{"formula": "NbTcS₄", "sg": "Pm, No. 6", "xc": "r2SCAN+rVV10", "in-plane electron effective mass [m₀]": 2.4, "conduction-band density-of-states effective mass [m₀]": 8.8, "N_c at 300 K [cm^-3]": 6.6e+20, "energy difference between the first and second conduction bands [eV]": 1.05, "hole effective mass [m₀]": 0.93, "in-plane hole effective mass [m₀]": 0.76}
{"formula": "orpiment (As2S3)", "sg": "P21/c", "xc": "r2SCAN+rVV10", "in-plane electron effective mass [m₀]": 1.6, "conduction-band density-of-states effective mass [m₀]": 3.6, "N_c at 300 K [cm^-3]": 1.7e+20, "energy difference between the first and second conduction bands [eV]": 0.00, "hole effective mass [m₀]": 1.1, "in-plane hole effective mass [m₀]": 1.0}
{"formula": "BiAlSe₃", "sg": "Ama2, No. 40", "xc": "r2SCAN+rVV10", "in-plane electron effective mass [m₀]": 0.55, "conduction-band density-of-states effective mass [m₀]": 0.94, "N_c at 300 K [cm^-3]": 2.3e+19, "energy difference between the first and second conduction bands [eV]": 0.34, "hole effective mass [m₀]": 1.1, "in-plane hole effective mass [m₀]": 0.91}
{"formula": "CrSbS4", "sg": "C2/m", "xc": "r2SCAN+rVV10", "in-plane electron effective mass [m₀]": 1.1, "conduction-band density-of-states effective mass [m₀]": 2.9, "N_c at 300 K [cm^-3]": 1.2e+20, "ΔE to next CB (same spin) [eV]": 0.92, "hole effective mass [m₀]": 1.3, "in-plane hole effective mass [m₀]": 3.8}
{"formula": "Ti2IBr3", "sg": "Pmn21", "xc": "r2SCAN+U+rVV10", "in-plane electron effective mass [m₀]": 3.7, "conduction-band density-of-states effective mass [m₀]": 5.9, "N_c at 300 K [cm^-3]": 3.6e+20, "ΔE to next CB (same spin) [eV]": 0.01, "hole effective mass [m₀]": 8.7, "in-plane hole effective mass [m₀]": 5.8}
{"formula": "InPaSe3", "sg": "Cmcm", "xc": "r2SCAN+rVV10", "in-plane electron effective mass [m₀]": 12, "conduction-band density-of-states effective mass [m₀]": 20, "N_c at 300 K [cm^-3]": 2.2e+21, "energy difference between the first and second conduction bands [eV]": 0.00, "hole effective mass [m₀]": 1.4, "in-plane hole effective mass [m₀]": 1.3}
{"formula": "TbBiI₆", "sg": "C2, No. 5", "xc": "r2SCAN+rVV10", "in-plane electron effective mass [m₀]": 1.7, "conduction-band density-of-states effective mass [m₀]": 2.3, "N_c at 300 K [cm^-3]": 8.8e+19, "energy difference between the first and second conduction bands [eV]": 0.17, "hole effective mass [m₀]": 1.6, "in-plane hole effective mass [m₀]": 1.6}
{"formula": "Sc₂BrCl₃", "sg": "C2/m, No. 12", "xc": "r2SCAN+rVV10", "in-plane electron effective mass [m₀]": 1.7, "conduction-band density-of-states effective mass [m₀]": 7.7, "N_c at 300 K [cm^-3]": 5.4e+20, "ΔE to next CB (same spin) [eV]": 0.00, "hole effective mass [m₀]": 4.4, "in-plane hole effective mass [m₀]": 3.9}
{"formula": "Ba(OH)₂·H₂O", "sg": "Pmc2₁, No. 26", "xc": "r2SCAN+rVV10", "in-plane electron effective mass [m₀]": 0.50, "conduction-band density-of-states effective mass [m₀]": 0.49, "N_c at 300 K [cm^-3]": 8.6e+18, "energy difference between the first and second conduction bands [eV]": 0.85, "hole effective mass [m₀]": 2.3, "in-plane hole effective mass [m₀]": 1.5}
{"formula": "Mn2PtS6", "sg": "C2/m", "xc": "r2SCAN+rVV10", "in-plane electron effective mass [m₀]": 1.0, "conduction-band density-of-states effective mass [m₀]": 4.1, "N_c at 300 K [cm^-3]": 2.1e+20, "ΔE to next CB (same spin) [eV]": 0.06, "hole effective mass [m₀]": 1.7, "in-plane hole effective mass [m₀]": 1.9}
{"formula": "ZnN₂H₄Te", "sg": "P2₁, No. 4", "xc": "r2SCAN+rVV10", "in-plane electron effective mass [m₀]": 0.36, "conduction-band density-of-states effective mass [m₀]": 0.82, "N_c at 300 K [cm^-3]": 1.9e+19, "energy difference between the first and second conduction bands [eV]": 0.25, "hole effective mass [m₀]": 0.46, "in-plane hole effective mass [m₀]": 0.30}
{"formula": "PbGaBrCl4", "sg": "C2/m", "xc": "r2SCAN+rVV10", "in-plane electron effective mass [m₀]": 0.55, "conduction-band density-of-states effective mass [m₀]": 2.0, "N_c at 300 K [cm^-3]": 6.9e+19, "energy difference between the first and second conduction bands [eV]": 0.00, "hole effective mass [m₀]": 2.0, "in-plane hole effective mass [m₀]": 1.7}
{"formula": "LiICl₄", "sg": "P2₁/c, No. 14", "xc": "r2SCAN+rVV10", "in-plane electron effective mass [m₀]": 0.65, "conduction-band density-of-states effective mass [m₀]": 2.8, "N_c at 300 K [cm^-3]": 1.2e+20, "energy difference between the first and second conduction bands [eV]": 0.00, "hole effective mass [m₀]": 4.8, "in-plane hole effective mass [m₀]": 4.2}
{"formula": "C₁₂H₁₂CdI₂N₆", "sg": "P-1, No. 2", "xc": "r2SCAN+rVV10", "in-plane electron effective mass [m₀]": 12, "conduction-band density-of-states effective mass [m₀]": 6.7, "N_c at 300 K [cm^-3]": 4.4e+20, "energy difference between the first and second conduction bands [eV]": 0.66, "hole effective mass [m₀]": 0.83, "in-plane hole effective mass [m₀]": 0.56}
{"formula": "Ge3F8", "sg": "P21/c", "xc": "r2SCAN+rVV10", "in-plane electron effective mass [m₀]": 0.78, "conduction-band density-of-states effective mass [m₀]": 2.3, "N_c at 300 K [cm^-3]": 8.7e+19, "energy difference between the first and second conduction bands [eV]": 0.28, "hole effective mass [m₀]": 3.1, "in-plane hole effective mass [m₀]": 2.5}
{"formula": "Bi₅Nb₃O₁₅", "sg": "Pnc2, No. 30", "xc": "r2SCAN+rVV10", "in-plane electron effective mass [m₀]": 0.58, "conduction-band density-of-states effective mass [m₀]": 1.6, "N_c at 300 K [cm^-3]": 4.9e+19, "energy difference between the first and second conduction bands [eV]": 0.00, "hole effective mass [m₀]": 6.8, "in-plane hole effective mass [m₀]": 4.6}
{"formula": "CrSAt", "sg": "Pmmn, No. 59", "xc": "r2SCAN+rVV10", "in-plane electron effective mass [m₀]": 0.52, "conduction-band density-of-states effective mass [m₀]": 2.5, "N_c at 300 K [cm^-3]": 9.9e+19, "ΔE to next CB (same spin) [eV]": 0.00, "E_CBM(opposite spin) − E_CBM [eV]": 1.12, "hole effective mass [m₀]": 0.61}
{"formula": "PdHfSe₂", "sg": "P2₁/c, No. 14", "xc": "r2SCAN+rVV10", "in-plane electron effective mass [m₀]": 0.76, "conduction-band density-of-states effective mass [m₀]": 1.9, "N_c at 300 K [cm^-3]": 6.7e+19, "energy difference between the first and second conduction bands [eV]": 0.27, "hole effective mass [m₀]": 0.63, "in-plane hole effective mass [m₀]": 0.63}
{"formula": "Ca₅MgCl₁₂", "sg": "C2/m, No. 12", "xc": "r2SCAN+rVV10", "in-plane electron effective mass [m₀]": 0.96, "conduction-band density-of-states effective mass [m₀]": 3.7, "N_c at 300 K [cm^-3]": 1.8e+20, "energy difference between the first and second conduction bands [eV]": 0.10, "hole effective mass [m₀]": 1.7, "in-plane hole effective mass [m₀]": 3.5}
{"formula": "Ga(PHS₃)(SH)", "sg": "P1, No. 1", "xc": "r2SCAN+rVV10", "in-plane electron effective mass [m₀]": 2.1, "conduction-band density-of-states effective mass [m₀]": 5.2, "N_c at 300 K [cm^-3]": 3e+20, "energy difference between the first and second conduction bands [eV]": 0.31, "hole effective mass [m₀]": 2.8, "in-plane hole effective mass [m₀]": 3.3}
{"formula": "Co₅(TeO₃)₄Cl₂", "sg": "C2/c, No. 15", "xc": "r2SCAN+U+rVV10", "in-plane electron effective mass [m₀]": 12, "conduction-band density-of-states effective mass [m₀]": 9.4, "N_c at 300 K [cm^-3]": 7.2e+20, "ΔE to next CB (same spin) [eV]": 0.00, "hole effective mass [m₀]": 12, "in-plane hole effective mass [m₀]": 8.6}
{"formula": "CuCdBr4", "sg": "P21/c", "xc": "r2SCAN+rVV10", "in-plane electron effective mass [m₀]": 15, "conduction-band density-of-states effective mass [m₀]": 11, "N_c at 300 K [cm^-3]": 9.5e+20, "ΔE to next CB (same spin) [eV]": 0.00, "hole effective mass [m₀]": 3.4, "in-plane hole effective mass [m₀]": 2.6}
{"formula": "V3SCl7", "sg": "Cm", "xc": "r2SCAN+U+rVV10", "in-plane electron effective mass [m₀]": 22, "conduction-band density-of-states effective mass [m₀]": 14, "N_c at 300 K [cm^-3]": 1.2e+21, "ΔE to next CB (same spin) [eV]": 0.00, "hole effective mass [m₀]": 8.2, "in-plane hole effective mass [m₀]": 5.8}
{"formula": "LuInI6", "sg": "C2", "xc": "r2SCAN+rVV10", "in-plane electron effective mass [m₀]": 1.4, "conduction-band density-of-states effective mass [m₀]": 2.3, "N_c at 300 K [cm^-3]": 9e+19, "energy difference between the first and second conduction bands [eV]": 1.85, "hole effective mass [m₀]": 1.4, "in-plane hole effective mass [m₀]": 1.9}